First-principles data

Crystal; Functional; Remark; Rate per path of exchange with a surface atom (25 °C) [s⁻¹]; Rate per path of exchange with a surface atom (100 °C) [s⁻¹]; Rate per path of exchange with a surface atom (250 °C) [s⁻¹]; Rate per path of exchange with a surface atom (400 °C) [s⁻¹]
a single Sn adatom on Mo(100); transition-state theory on PBEsol; "the same calculation in r2SCAN+rVV10 missed its lab check on barriers; the prefactor is assumed, and may be tenfold off"; 2.5e-13; 2.7e-08; 0.014; 22